Simulation summary

crystal, space group, functional, E_form [eV atom⁻¹]
La3Ru2Sn7, "Cmmm, No. 65", r2SCAN meta-GGA, -0.6
Y2AcIn3Te6, C2/m, r2SCAN+rVV10, -1.2
HfNbB3, Cmcm, r2SCAN meta-GGA, -1.0
Ta5Mo4Au, P4/mmm, r2SCAN meta-GGA, -0.1
CsTmO2, "R-3m, No. 166", r2SCAN meta-GGA, -3.0
Li2HgNiF6, P21/c, r2SCAN+U, -2.4
Ni7Rh2Cu2, "P-1, No. 2", r2SCAN meta-GGA, 0.0
Zr3ZnGa3, "C2/m, No. 12", r2SCAN meta-GGA, -0.6
Y8As3NSe4, R-3m, r2SCAN meta-GGA, -1.9
RbHgZnCl5, C2/c, r2SCAN+rVV10, -1.4
CuPdF5, "Immm, No. 71", r2SCAN meta-GGA, -1.6
Ag3Au12Zn, "P4/mmm, No. 123", r2SCAN meta-GGA, -0.1